DFT results

## Al3AuLa in I4mm, at 6 GPa
r²SCAN+rVV10 results
average volume per atom: 19.5 Å³ per atom

## SnZn2O3 in C2
DFT (PBE) results
average volume per atom: 14.6 Å³ per atom

## Pb2W in P6222, (0001)-plane biaxial strain: -1%
DFT (PBEsol) results
average volume per atom: 21.4 Å³ per atom

## GeNbSi3Ti3 in Pm
PET-OMAD-S (machine-learned potential) results
average volume per atom: 14.9 Å³ per atom